Computed values

At the r²SCAN+rVV10 on rescaled PBEsol geometries level, the solute Pd on the (111) surface of Cu in Fm-3m (unreconstructed, with the A step (close-packed, with a square microfacet), on the vicinal (557) surface with terraces 12.4 Å wide, one Pd per 7.6 Å of step) (remark: this method missed its lab check; the binding is too near zero to tell its sign) shows an energetic preference for the best step site over the best terrace site (positive for accumulation at steps) of 0.05 eV, a change in step line energy upon Pd segregation from the terrace to the step edge of -6 meV/Å, a log₁₀(θ<sub>step</sub>/θ<sub>terrace</sub>) for the most favorable step and terrace sites in the dilute Boltzmann limit at 25 °C of 0.8, a log₁₀(θ<sub>step</sub>/θ<sub>terrace</sub>) for the most favorable step and terrace sites in the dilute Boltzmann limit at 200 °C of 0.5 and a log₁₀(θ<sub>step</sub>/θ<sub>terrace</sub>) for the most favorable step and terrace sites in the dilute Boltzmann limit at 400 °C of 0.4.
According to PBEsol, adsorbed atomic B on the (110) surface of Mo in Im-3m (unreconstructed, with the step along [1-11], on the vicinal (5 4 -1) surface with terraces 11.5 Å wide, one B per 8.1 Å of step) (remark: the same calculation in r2SCAN+rVV10 missed its lab check) has an energetic preference for the best step site over the best terrace site (positive for accumulation at steps) of 0.47 eV, a change in step line energy upon B segregation from the terrace to the step edge of -58 meV/Å, a log₁₀(θ<sub>step</sub>/θ<sub>terrace</sub>) for the most favorable step and terrace sites in the dilute Boltzmann limit at 25 °C of 7.9, a log₁₀(θ<sub>step</sub>/θ<sub>terrace</sub>) for the most favorable step and terrace sites in the dilute Boltzmann limit at 200 °C of 5.0 and a log₁₀(θ<sub>step</sub>/θ<sub>terrace</sub>) for the most favorable step and terrace sites in the dilute Boltzmann limit at 400 °C of 3.5.